Sr8Cr7TeO32 [P1] | DFT (r2SCAN) | G-modulus: 28 GPa | Young's modulus (Y): 73 GPa
Fe2Ni3 [C2/m] | DFT (r2SCAN) | G-modulus: 74 GPa | Young's modulus (Y): 198 GPa
NaHg$_{2}$In$_{2}$ [I4/mmm, #139] | r2SCAN+rVV10 | G-modulus: 6 GPa | Young's modulus (Y): 17 GPa
Nb$_{5}$Se$_{2}$S$_{2}$ [C2/m, #12] | r2SCAN+rVV10 | G-modulus: 67 GPa | Young's modulus (Y): 173 GPa